DFT results

We ran r2SCAN+rVV10 on the (105) surface plane of GeSeTh₂ (I4₁/amd) and found that its surface energy is 1.3 J/m2.
When the (130) surface of CsGaS2-mC16 (C2/c) is calculated with r2SCAN, the surface energy is 0.2 J/m2.
We ran r2SCAN on the (10-11) surface of CsHf2Te3 (P-6m2) and found that its surface energy is 0.4 J/m2.
We ran r2SCAN on the (011) surface plane of Co₇GeMg₄ (Amm2) and found that its surface energy is 1.5 J/m2.
When the (100) surface plane of Heusler Co₂MnSi is calculated with r2SCAN, the surface energy is 2.6 J/m2.
When the (112̄1) surface plane of CuKPt₄ (P6̄m2) is calculated with r2SCAN, the surface energy is 1.4 J/m2.
We ran r2SCAN on the (021) surface plane of LaC₆N₉ (lanthanum dicyanamide) (Cmcm) and found that its surface energy is 0.1 J/m2.
When the (01-15) surface of Cs2InGaF6 (R-3m) is calculated with r2SCAN+rVV10, the surface energy is 0.3 J/m2.
We ran r2SCAN on the (121̄) surface plane of AlLiMg₂N₄Sr₂ (P2₁/m) and found that its surface energy is 0.9 J/m2.
When the (022̄7) surface plane of O₉Sc₄Sr₃ (R3) is calculated with r2SCAN, the surface energy is 1.2 J/m2.
We ran r2SCAN on the (201) surface plane of Cs₂GeO₄Pd (P4₂/m) (remark: may be polar) and found that its surface energy is 0.4 J/m2.
When the (303̄1) surface plane of GaLa₃Mg₃Ni₂ (P6̄2m) (spin-restricted) is calculated with PBEsol, the surface energy is 1.0 J/m2.
We ran r2SCAN on the (001) surface of Li8Ba16Sc8AlSi15 (P1) and found that its surface energy is 0.3 J/m2.
We ran r2SCAN+rVV10 on the (001) surface plane of BaCdS₂ (Pnma) and found that its surface energy is 0.7 J/m2.
When the (0001) surface plane of Tl₂Se (thallium(I) selenide) (P6₃/mmc) is calculated with r2SCAN+rVV10, the surface energy is 0.2 J/m2.
We ran r2SCAN on the (0001) surface plane of BrH₂Sc (P6̄m2) and found that its surface energy is 0.0 J/m2.